Computed values

Q: What does transition-state theory on r²SCAN+rVV10 give for an individual Ag adatom on Au(111) at +1.5% (tensile) in-plane biaxial strain (remark: not checked against measurements; only a scale, as the barrier is under 3 kT)?
A: The per-path rate constant for hopping in the lowest-barrier direction at 100 °C is 9.7e+10 s⁻¹, the per-path rate constant for hopping in the lowest-barrier direction at 250 °C is 2.2e+11 s⁻¹ and the per-path rate constant for hopping in the lowest-barrier direction at 400 °C is 3.5e+11 s⁻¹.

Q: What does transition-state theory on RPBE with PBEsol's prefactor give for a single W adatom on Ti(0001) (remark: the same calculation in r2SCAN+rVV10 missed its lab check on barriers; functionals disagree on its spin)?
A: The per-path rate constant for hopping in the lowest-barrier direction at 25 °C is 3.7e+09 s⁻¹, the per-path rate constant for hopping in the lowest-barrier direction at 100 °C is 1.2e+10 s⁻¹ and the per-path rate constant for hopping in the lowest-barrier direction at 250 °C is 4.9e+10 s⁻¹.

Task: estimate the transition-state theory on HSE06//r²SCAN+rVV10 with r²SCAN+rVV10's prefactor result for atomic Ni on a single SnS₂ sheet (1T polytype, isolated adatom) (remark: the same calculation in r2SCAN+rVV10 missed its lab check on barriers; the program warned about an electronic state; may depend on the cell and k-mesh; assumes that the spin changes freely along the path).
Answer: per-path rate constant for hopping in the lowest-barrier direction at 25 °C 2.2e-07 s⁻¹, per-path rate constant for hopping in the lowest-barrier direction at 100 °C 0.0020 s⁻¹, per-path rate constant for hopping in the lowest-barrier direction at 250 °C 65 s⁻¹ and per-path rate constant for hopping in the lowest-barrier direction at 400 °C 21000 s⁻¹

Task: estimate the transition-state theory on PBEsol with r²SCAN+rVV10's prefactor result for a single Ag atom adsorbed on monolayer WS₂ (remark: the same calculation in r2SCAN+rVV10 missed its lab check on barriers; only a scale, as the barrier is under 3 kT).
Answer: per-path rate constant for hopping in the lowest-barrier direction at 25 °C 5.9e+10 s⁻¹, per-path rate constant for hopping in the lowest-barrier direction at 100 °C 1e+11 s⁻¹, per-path rate constant for hopping in the lowest-barrier direction at 250 °C 1.8e+11 s⁻¹ and per-path rate constant for hopping in the lowest-barrier direction at 400 °C 2.6e+11 s⁻¹

Task: estimate the transition-state theory on PBEsol with r²SCAN+rVV10's prefactor result for a single W adatom on one layer of pseudomorphic Ru on Ir(111) (remark: not checked against measurements; the added element's arrangement is assumed).
Answer: per-path rate constant for hopping in the lowest-barrier direction at 25 °C 37 s⁻¹, per-path rate constant for hopping in the lowest-barrier direction at 100 °C 5500 s⁻¹, per-path rate constant for hopping in the lowest-barrier direction at 250 °C 1.6e+06 s⁻¹ and per-path rate constant for hopping in the lowest-barrier direction at 400 °C 3.8e+07 s⁻¹

Q: What does transition-state theory on RPBE with r²SCAN+rVV10's prefactor give for Sb/Nb(110) (single adatom) (remark: the same calculation in r2SCAN+rVV10 missed its lab check on barriers)?
A: The per-path rate constant for hopping in the lowest-barrier direction at 25 °C is 1.4e+06 s⁻¹, the per-path rate constant for hopping in the lowest-barrier direction at 100 °C is 2.4e+07 s⁻¹, the per-path rate constant for hopping in the lowest-barrier direction at 250 °C is 5.9e+08 s⁻¹ and the per-path rate constant for hopping in the lowest-barrier direction at 400 °C is 3.5e+09 s⁻¹.

Q: What does transition-state theory on r²SCAN+rVV10 give for a single Au adatom on monolayer MoTe2 (remark: this method missed its lab check on barriers; only a scale, as the barrier is under 3 kT)?
A: The per-path rate constant for hopping in the lowest-barrier direction at 400 °C is 1.1e+11 s⁻¹.

Q: What does transition-state theory on PBEsol give for one Ag atom adsorbed on two epitaxial Ag monolayers constrained to the in-plane lattice of their Pt(111) substrate (remark: not checked against measurements; the added element's arrangement is assumed; only a scale, as the barrier is under 3 kT)?
A: The per-path rate constant for hopping in the lowest-barrier direction at 25 °C is 2.2e+11 s⁻¹, the per-path rate constant for hopping in the lowest-barrier direction at 100 °C is 3.1e+11 s⁻¹, the per-path rate constant for hopping in the lowest-barrier direction at 250 °C is 4.7e+11 s⁻¹ and the per-path rate constant for hopping in the lowest-barrier direction at 400 °C is 5.9e+11 s⁻¹.